Simulation summary

Within PBE0-D3(BJ)//ωB97X-D3(BJ), the gas-phase protolysis Si(CH3)3(N(CH3)2) + CH3OH → Si(CH3)3(OCH3) + HN(CH3)2 (remark: the same calculation in ωB97M-V missed its lab check on activation energies) is found to have a ΔH‡ (298 K, singlet path, vs. separated reactants) of 67.4 kJ/mol.

Within harmonic transition-state theory on rev-vdW-DF2, AlH(CH3)2I* -> Al(CH3)2I* + H* on γ-TiAl(110) with Al termination (remark: this method missed its lab check on barriers; an adsorbate has partly split; a reactant or product has no intact minimum) is found to have a base-10 logarithm of the forward reaction rate constant in s⁻¹ at 200 °C of 13.0, a base-10 logarithm of the forward reaction rate constant in s⁻¹ at 300 °C of 13.1 and a base-10 logarithm of the forward reaction rate constant in s⁻¹ at 400 °C of 13.1.

Within ωB97X-D3(BJ), gaseous WCp(CO)(NO)⁻ (doublet, anion of: carbonyl(cyclopentadienyl)(nitrosyl)tungsten) is found to have a shortest centre–ligand W–C bond distance of 1.943 Å, a largest W–C separation between centre and ligand of 2.401 Å, a distance between the tungsten and nitrogen atoms of 1.794 Å, a C–W–Cp(centroid) of 123 degrees, a carbon–tungsten–nitrogen angle of 92 degrees and an angle subtended at W by the cyclopentadienyl ring centre and the N atom of 145 degrees.

The reaction PH3 → PH2* + H* (with the H going to the surface's O, opening one of the surface's Si-O bonds) on a-SiO2 with an OH site density of 4.1 sites/nm² (1.45 nm² supercell) was studied in rev-vdW-DF2//r2SCAN+rVV10 (remark: r2SCAN+rVV10 missed its lab check on barriers; one patch of a glass that a learned potential made; the slab has a lower form), where its activation barrier from the adsorbed state equals 2.33 eV and its energy of the transition state with respect to the separated reactants equals 1.85 eV.

An inhibitor layer of pyridine (bound by pyridine → pyridine*) on bare Ru(0001) surface (1.57 nm² supercell) was studied in r2SCAN+rVV10 (remark: this method missed its lab check on layers' densities and losses), where its maximum coverage before sites run out or added molecules gain over 1.1 eV less than the first equals 2.5 molecules per nm².

Lu4NiGa12 (No. 229) (r²SCAN geometry) was studied in PBEsol + Boltzmann transport with a constant mean free path (remark: the same calculation in r2SCAN missed its lab check; the mean Hall coefficient's sign depends on the scattering that is assumed), where its initial slope dρ_H/dB of the ordinary Hall resistivity at 295 K (negative if electron-like) equals -1.59 ×10⁻¹⁰ m³/C.

Within LDA on r2SCAN+rVV10 geometries, a wurtzite AlN (0001) slab model (space group P63mc, 6 cation layers, no substrate) (2×2 surface unit cell (33 Å²) with 2 each of NH2⁻ and H⁺ adsorbed on the positive and negative sides, respectively) (remark: not checked against measurements; unsure, as the film's gap is nearly or fully closed in r2SCAN+rVV10; includes the effect of the field from its faces' net charge) is found to have a surface excess energy per unit area relative to the parent crystal and gaseous NH3 at 0 K, averaged over both sides of 1.201 J/m², an E_rel (refs. bulk P63mc WZ and free NH3, 0 K) of 208.1 meV per cation and a NH3 uptake energy of the bare film, normalised to the number of charge pairs placed on its faces (negative if favourable) of -5.221 eV.

Within PBE0-D3(BJ)//ωB97X-D3(BJ), the gas-phase reaction CH3CH2SH + cyclo[NHSiH2NHSiH2] → CH3CH2SSiH2NHSiH2NH2 (second reactant: a molecular model of a silazane ring of two Si; surface modeled: silicon nitride) (remark: not checked against measurements; a structure keeps a stray imaginary mode) is found to have a molar reaction enthalpy Δ_rH at T = 298 K of -98.5 kJ/mol.

Within LAK on r2SCAN geometries, a Ga atom (bonded to 4 O; 3.64 Å from the defect) at an O vacancy holding one H (charge +1; as H on metal; the missing O was bonded to 2 In and 2 Zn; nearest metals Zn at 1.7 Å, Zn at 2.0 Å, In at 2.1 Å, In at 3.0 Å and In at 3.5 Å) in amorphous InGaZnO4 (cooled at 270 K/ps) (remark: such values missed their lab check; a learned potential made the glass) is found to have a NQCC C_Q for Ga-71 of 10.4 MHz.

Within rev-vdW-DF2, an ordered monolayer of the phosphonic acid C11H25O3P (R-PO(OH)2 → RPO3H* + H*, R = undecyl, H* on a surface anion) on bare anatase TiO2(101) slab (molecular coverage 2.58 nm⁻², 1 per periodic cell) is found to have a count of tail torsion angles in the gauche state of 0 per cell, an average number of bonds between adsorbate and surface, N_b of 2 per molecule and a mean bond length between adsorbate O and surface Ti of 2.04 Å.

Bis(ethylcyclopentadienyl)ruthenium adsorbed on a full inhibitor layer of acetic acid (bound by AcOH → C2H3O* + O* + ½ H2; 3.9 per nm²) on bare Mo(110) surface (1.54 nm² supercell) was studied in optB88-vdW//r2SCAN+rVV10 (remark: not checked against measurements), where its molecular adsorption energy, E(surface + molecule) − E(surface) − E(molecule) equals -1.19 eV.

the gas-phase reaction Ru(dmbd)(CO)2 + Si(OH)(NH2)3 → RuH(OSi(NH2)3)(dmbd)(CO)2 (second reactant: a molecular model of a silanol on nitride; surface modeled: silicon nitride; dmbd: 2,3-dimethylbutadiene) was studied in transition-state theory with Eckart tunneling on r2SCAN-D4//ωB97X-D3(BJ) (remark: not checked against measurements; part of the path wasn't followed, so the barrier may be higher), where its log10 k at 100 °C (high-pressure limit, k in cm³ molecule⁻¹ s⁻¹) equals -26.7, its log10 k at 200 °C (high-pressure limit, k in cm³ molecule⁻¹ s⁻¹) equals -24.7, its log10 k at 300 °C (high-pressure limit, k in cm³ molecule⁻¹ s⁻¹) equals -23.3 and its log10 k at 400 °C (high-pressure limit, k in cm³ molecule⁻¹ s⁻¹) equals -22.3.

a polar o-phase (Pca21) Hf0.5Zr0.5O2 (101) film with 8 layers of metal ions and vacuum on both sides (polar axis along c, alternating Hf and Zr planes, 2 OH⁻ adsorbed on the positive surface and 2 H⁺ on the negative surface per 37 Å² cell) was studied in PBEsol on r2SCAN+rVV10 geometries (remark: not checked against measurements; it may have no barrier to the lower form; sensitive to the arrangement of H; only metastable), where its vacuum level difference between the polar faces (positive minus negative) equals 0.43 eV.

Within r2SCAN+rVV10, the etch step (*Si)SiF3 + HF(g) + H2O(g) → *SiH + H2O(g) + SiF4(g) (HF breaking the last Si-Si back bond, with H2O as the proton's relay; once the site has reacted with 2 HF) on Si(111) with every top Si atom bearing a single H (1.15 nm² surface cell) (remark: not checked against measurements; a better way to the gas may need less; the product probably lies well above its usual form) is found to have an energy change on desorption of both gaseous products of 0.60 eV.

Mn on Ge's site in diamond-cubic Ge (Fd-3m) (net spin 4 μB at charge -1 and 5 μB at charge -2) was studied in r2SCAN (remark: such energies were too low in their lab check), where its optical ionization energy (vertical) for electron detrapping from charge -2 equals 0.11 eV, its vertical emission energy for radiative hole capture at charge state -2 equals 0.33 eV and its vertical photoionisation energy for hole release from charge state -1 equals 0.41 eV.

Al0.75Sc0.25N (wurtzite), Ga content 33.3% of cation sites (fully relaxed, one Al20Ga16Sc12N48 SQS, uniform switching through the layered hexagonal (P6_3/mmc) structure) was studied in HSE06 on r2SCAN+rVV10 geometries (remark: not checked against measurements), where its energy barrier to polarisation reversal, ΔE_b equals 205.4 meV per formula unit.

A Zn atom (bonded to 4 O and 1 H; to 5 O without the defect; 1.68 Å from the defect) at an O vacancy holding two H (charge 0; as two H on metals; the missing O was bonded to 1 Ga and 3 Zn; nearest metals Ga at 1.9 Å, Zn at 2.0 Å, Zn at 2.0 Å, Zn at 2.3 Å and Ga at 3.4 Å) in a-InGaZnO (In:Ga:Zn = 1:3:6) was studied in r2SCAN (remark: such values missed their lab check; a learned potential made the glass), where its ⁶⁷Zn NMR quadrupolar coupling parameter C_Q equals 18.3 MHz and its asymmetry parameter η of the electric field gradient tensor equals 0.54.

The initial uptake of PH3 with no inhibitor on Ge(100)-(2×1), with one H on each dimer atom versus amorphous SiO2 with 4.1 OH per nm² (precursor at 10 Pa) was studied in transition-state theory on optB88-vdW//r2SCAN+rVV10 (no better than guessing on published processes) (remark: r2SCAN+rVV10 missed its lab check on sticking probabilities; first steps on ideal surfaces, not a film's selectivity; one patch of a glass that a learned potential made; the limits are for a further step that takes 1 s or no time; the slab has a lower form; this approach missed its lab check on selectivity), where its lower bound of the common logarithm of the H-terminated Ge to SiO2 uptake-rate ratio at T = 400 °C equals 2.3, its lower bound of the common logarithm of the H-terminated Ge to SiO2 uptake-rate ratio at T = 500 °C equals 1.6, its lower bound of the common logarithm of the H-terminated Ge to SiO2 uptake-rate ratio at T = 600 °C equals 1.4, its upper-bound log10 relative uptake rate on H-passivated Ge with respect to SiO2 at 400 °C equals 10.6, its upper-bound log10 relative uptake rate on H-passivated Ge with respect to SiO2 at 500 °C equals 9.4 and its upper-bound log10 relative uptake rate on H-passivated Ge with respect to SiO2 at 600 °C equals 8.4.

Within HISS, the vacancy-Nb pair (V(O)–Nb(Hf)) in baddeleyite-type hafnium(IV) oxide (4-coordinate O site, mean O–Hf bond length 2.20 Å, spin-only moments 2 μB (charge -1) and 1 μB (charge -2)) (remark: the host also self-traps holes; such values missed their lab check) is found to have a PL band width W(0 K) for hole capture by the -2 state of 0.49 eV.

Within LDA, TiO2:La (rutile, 2 La_Ti + 1 V_O in 8 f.u.) (most stable ordering identified (P1), optimized at zero stress, undistorted rutile axes labeled so that a ≤ b) (remark: not checked against measurements; the rutile cell is probably only metastable; the rutile cell is partly reconstructed) is found to have a cell length a of 4.974 Å, a b of 5.042 Å, a length of lattice vector c of 3.060 Å, a volume per f.u. of 37.31 Å3 and a max(abs(α − 90°), abs(β − 90°), abs(γ − 90°)) of 12.3 degrees.

Within transition-state theory on rev-vdW-DF2//r2SCAN+rVV10, the reaction Mo(C6H6)2 → C12H11Mo* + H* (by C-H scission) at a full inhibitor layer of butanethiol (bound by BuSH → C4H9* + S* + ½ H2; 2.7 per nm²), less one molecule per cell, on bare W(110) surface (1.48 nm² supercell, gas pressure 10 Pa) (remark: not checked against measurements; a higher saddle may lie on the way; a spectator ligand has slipped on or left its metal; a structure isn't fully relaxed; an unconfirmed saddle; the inhibitors move aside, over an unknown barrier; with estimated vibrations) is found to have a log10 of the reactive sticking probability at 250 °C of 0.0.

N-for-S substitution in a suspended 2H Janus WSSe monolayer was studied in dielectric-dependent range-separated hybrid r2SCAN (remark: such values missed their lab check), where its (1+/0) thermodynamic transition level above the valence band edge equals 0.26 eV, its donor ionization energy (1+/0) equals 2.51 eV, its ε(+1/0) vs. vacuum equals -5.86 eV, its acceptor ionization energy (0/1-) equals 1.29 eV, its (0/1-) thermodynamic transition level below the conduction band edge equals 1.47 eV and its ε(0/-1) vs. vacuum equals -4.82 eV.

Within r2SCAN+rVV10, aniline adsorbed on Si0.5Ge0.5(100)-(2×1), with one H on each dimer atom (intact molecule, surface coverage 0.82 nm^-2) (remark: one random arrangement of the alloy) is found to have a sum of the net atomic Bader charges over the adsorbate of 0.00 e and an adsorption-induced change in vacuum level, ΔE_vac of -0.05 eV.

Within ωB97M(2)//PBE0-D3(BJ), the gas-phase reaction Mg(NEt2)2 + NH3 → Mg(NH2)(NEt2) + HNEt2 (remark: not checked against measurements; the saddle lies below the separated products; the reactants first form a complex; the barrier from the reactants' complex may be much higher) is found to have a single-step enthalpy of the transition state relative to separated reactants at 298 K of -44.5 kJ/mol.

Within r2SCAN+rVV10 with HSE06 band edges, a Si dopant on a Se site in 2H-molybdenum(IV) selenide (optimal growth conditions for doping, Si at -0.59 eV and Se at -0.98 eV on a chemical-potential scale where the pure elements are 0) (remark: not checked against measurements) is found to have a ΔE_f(q = 0) with the Fermi energy at the VBM of 2.48 eV, a ΔE_f(q = -1) with the Fermi energy at the VBM of 3.07 eV and a formation energy for E_F in the middle of the band gap of 2.37 eV.

Within r2SCAN ΔSCF on r2SCAN+rVV10 geometries, an O atom (bonded to H and C, and to Ta of the surface) of intact adsorbed EtOH on bare cubic TaN(100), distorted (coverage 0.65 per nm²) (remark: its lab check passed, but had no case like this; the thin slab distorts; the surface is metastable, as it has a lower form; the slab is probably too thin, so it may be 0.4 eV off) is found to have a BE(O 1s) relative to the Fermi edge with single-line experimental calibration of 534.58 eV.

Within LDA, the Sr3Ti2O7 member of the Ruddlesden-Popper homologous series ((001) film clamped to the lattice of SrVO3, space group Ccce, the ideal Ruddlesden-Popper cell's axes a ≤ b) (remark: the same calculation in PBEsol on the r2SCAN+rVV10 structure missed its lab check) is found to have an electronic contribution to the permittivity along a of 5.61, a high-frequency dielectric constant along b of 5.61 and an ε_∞ along c of 5.23.

Within ωB97M-V//ωB97X-D3(BJ), the gas-phase dissociation ZrCpF → ZrCp + F (remark: not checked against measurements; a ground state's spin is unsure) is found to have a bond dissociation energy D_0 of 6.93 eV.

An In atom (neighbours O at 2.09, 2.12, 2.13, 2.18, 2.18 and 2.26 Å; nearest metal Ga at 2.89 Å; 6.94 Å from the defect) at an O vacancy holding one H (charge 0; as H on metal; the missing O was bonded to 2 In and 2 Zn; nearest metals Zn at 1.9 Å, In at 2.1 Å, In at 2.3 Å, Zn at 2.4 Å and Ga at 2.7 Å) in a-InGaZnO (In:Ga:Zn = 2:1:2) was studied in r2SCAN (remark: a learned potential made the glass; it may ionize in a larger cell; this form is never the stable one in HSE06), where its s-projected atomic spin population (PAW sphere) equals 0.002 electrons, its p-orbital spin population in the atom's PAW sphere equals 0.000 electrons and its on-site d spin population (PAW sphere) equals 0.000 electrons.

Within LAK on r2SCAN geometries, an O atom (bonded to 1 In, 1 Ga and 1 Zn; 3.90 Å from the defect) at an O vacancy (charge +2; the missing O was bonded to 3 In; nearest metals In at 2.1 Å, In at 2.4 Å, In at 2.5 Å, Ga at 3.1 Å and Zn at 3.5 Å) in a-InGaZnO (In:Ga:Zn = 5:1:3) (remark: such values missed their lab check; a learned potential made the glass) is found to have an oxygen-17 quadrupolar coupling C_Q of 5.38 MHz.

wurtzite AlN with Zn on 12.5% of the cation sites and compensating vacancies on 4.17% of the N sites (stress-free, one quasi-random Al42Zn6N46 cell) was studied in HSE06 (remark: not checked against measurements), where its a-axis lattice parameter equals 3.135 Å and its unit-cell dimension along the c axis equals 5.016 Å.

Off-center N on Al's site in OsAl (Pm-3m) was studied in LAK + defect scattering theory (remark: not checked against measurements; may not be converged with the cell's size; spin-orbit coupling would change it), where its residual resistivity increase per at.% of defects, dilute limit equals 6.40 μΩ cm per at.%.